DFT results

With r2SCAN+U, we obtain for K2NaNiF6 in I4/mmm an average partial charge on potassium by Bader partitioning of 0.90 e, an average partial charge on sodium by Bader partitioning of 0.90 e, an average partial charge on nickel by Bader partitioning of 1.74 e and an average partial charge on fluorine by Bader partitioning of -0.74 e. Calculations on RbKPtP2 in Cmcm with r2SCAN+rVV10 yield an average partial charge on rubidium by Bader partitioning of 0.76 e, an average partial charge on potassium by Bader partitioning of 0.79 e, an average partial charge on platinum by Bader partitioning of -0.46 e and an average partial charge on phosphorus by Bader partitioning of -0.55 e. Calculations on silver hexafluoroarsenate in Fm-3m with DFT (r2SCAN) yield an average partial charge on silver by Bader partitioning of 0.92 e, an average partial charge on arsenic by Bader partitioning of 3.26 e and an average partial charge on fluorine by Bader partitioning of -0.70 e. With r2SCAN+rVV10, we obtain for BaAl2Te4 in Cccm an average partial charge on barium by Bader partitioning of 1.45 e, an average partial charge on aluminum by Bader partitioning of 2.00 e and an average partial charge on tellurium by Bader partitioning of -1.36 e. Calculations on Sr2LaCu3O6 in P4/mmm with r2SCAN+U yield an average partial charge on strontium by Bader partitioning of 1.61 e, an average partial charge on lanthanum by Bader partitioning of 2.10 e, an average partial charge on copper by Bader partitioning of 0.86 e and an average partial charge on oxygen by Bader partitioning of -1.31 e. Calculations on Hf2TiNi3PdAs4 in Pm with DFT (r2SCAN) yield an average partial charge on hafnium by Bader partitioning of 1.68 e, an average partial charge on titanium by Bader partitioning of 1.43 e, an average partial charge on nickel by Bader partitioning of -0.18 e, an average partial charge on palladium by Bader partitioning of -0.50 e and an average partial charge on arsenic by Bader partitioning of -0.94 e. Calculations on Sr5Au4Ge in P4/mmm with DFT (r2SCAN) yield an average partial charge on strontium by Bader partitioning of 1.35 e, an average partial charge on gold by Bader partitioning of -1.32 e and an average partial charge on germanium by Bader partitioning of -1.46 e. Calculations on La4YAu5 in P4/mmm with DFT (r2SCAN) yield an average partial charge on lanthanum by Bader partitioning of 1.48 e, an average partial charge on yttrium by Bader partitioning of 1.75 e and an average partial charge on gold by Bader partitioning of -1.54 e. With DFT (r2SCAN), we obtain for BaLa4Al5 in P4/mmm an average partial charge on barium by Bader partitioning of 1.03 e, an average partial charge on lanthanum by Bader partitioning of 1.10 e and an average partial charge on aluminum by Bader partitioning of -1.09 e. Calculations on Sr2Au3Ga in Fmmm with DFT (r2SCAN) yield an average partial charge on strontium by Bader partitioning of 1.44 e, an average partial charge on gold by Bader partitioning of -0.97 e and an average partial charge on gallium by Bader partitioning of 0.02 e. Calculations on sodium manganese silicate in Pc with r2SCAN+U yield an average partial charge on sodium by Bader partitioning of 0.87 e, an average partial charge on manganese by Bader partitioning of 1.47 e, an average partial charge on silicon by Bader partitioning of 3.30 e and an average partial charge on oxygen by Bader partitioning of -1.63 e. Calculations on Zr5Ga in P4/mmm with DFT (r2SCAN) yield an average partial charge on zirconium by Bader partitioning of 0.25 e and an average partial charge on gallium by Bader partitioning of -1.21 e. With r2SCAN+rVV10, we obtain for Mg6PdBi3 in P2_1/m an average partial charge on magnesium by Bader partitioning of 1.44 e, an average partial charge on palladium by Bader partitioning of -4.03 e and an average partial charge on bismuth by Bader partitioning of -1.53 e. Calculations on Nb5Ru6Pd in Immm with DFT (r2SCAN) yield an average partial charge on niobium by Bader partitioning of 1.27 e, an average partial charge on ruthenium by Bader partitioning of -0.96 e and an average partial charge on palladium by Bader partitioning of -0.58 e. Calculations on MgTiIrIn in P4mm with DFT (r2SCAN) yield an average partial charge on magnesium by Bader partitioning of 1.57 e, an average partial charge on titanium by Bader partitioning of 1.36 e, an average partial charge on iridium by Bader partitioning of -2.05 e and an average partial charge on indium by Bader partitioning of -0.88 e. Calculations on CsScNpS5 in Cmcm with r2SCAN+rVV10 yield an average partial charge on cesium by Bader partitioning of 0.82 e, an average partial charge on scandium by Bader partitioning of 1.88 e, an average partial charge on neptunium by Bader partitioning of 2.01 e and an average partial charge on sulfur by Bader partitioning of -0.94 e. Calculations on KInI2 in P4/mmm with r2SCAN+rVV10 yield an average partial charge on potassium by Bader partitioning of 0.82 e, an average partial charge on indium by Bader partitioning of 0.62 e and an average partial charge on iodine by Bader partitioning of -0.72 e. Calculations on Ca2LaPd in Pnma with DFT (r2SCAN) yield an average partial charge on calcium by Bader partitioning of 1.16 e, an average partial charge on lanthanum by Bader partitioning of 0.12 e and an average partial charge on palladium by Bader partitioning of -2.44 e. Calculations on Na3AgS2 in Ibam with DFT (r2SCAN) yield an average partial charge on sodium by Bader partitioning of 0.84 e, an average partial charge on silver by Bader partitioning of 0.18 e and an average partial charge on sulfur by Bader partitioning of -1.35 e. Calculations on Mg4CuZn in I422 with DFT (r2SCAN) yield an average partial charge on magnesium by Bader partitioning of 1.21 e, an average partial charge on copper by Bader partitioning of -2.47 e and an average partial charge on zinc by Bader partitioning of -2.38 e. Calculations on Ti4InC in Cmcm with DFT (r2SCAN) yield an average partial charge on titanium by Bader partitioning of 0.96 e, an average partial charge on indium by Bader partitioning of -1.51 e and an average partial charge on carbon by Bader partitioning of -2.33 e. Calculations on Ca3La4Co2 in C2/m with DFT (r2SCAN) yield an average partial charge on calcium by Bader partitioning of 0.62 e, an average partial charge on lanthanum by Bader partitioning of 0.41 e and an average partial charge on cobalt by Bader partitioning of -1.75 e. Calculations on VFe3Ni4 in I4/mmm with DFT (r2SCAN) yield an average partial charge on vanadium by Bader partitioning of 1.05 e, an average partial charge on iron by Bader partitioning of 0.23 e and an average partial charge on nickel by Bader partitioning of -0.43 e. Calculations on K2Sc2SnO6 in C2/m with DFT (r2SCAN) yield an average partial charge on potassium by Bader partitioning of 0.85 e, an average partial charge on scandium by Bader partitioning of 2.08 e, an average partial charge on tin by Bader partitioning of 2.48 e and an average partial charge on oxygen by Bader partitioning of -1.39 e.